Q: What does PET-OMat-S (machine-learned potential) give for Ca$_3$Ag$_3$As$_2$Sb (P$\bar{6}$2m)?
A: The ΔE$_f$ is -0.75 eV/atom.

Task: estimate the PET-OMat-S (machine-learned potential) result for Ta3Nb4CN6 (P3m1).
Answer: ΔE$_f$ -1.05 eV/atom

Q: What does BEEF-vdW give for Au$_3$Ag$_2$ (P4/m) (remark: doubtful: it includes the strain energy of another functional's geometry)?
A: The ΔE$_f$ is -0.03 eV/atom.

Task: estimate the PET-MAD-S 1.6 (machine-learned potential) result for VIr$_3$In$_2$ (P4/mmm).
Answer: ΔE$_f$ -0.26 eV/atom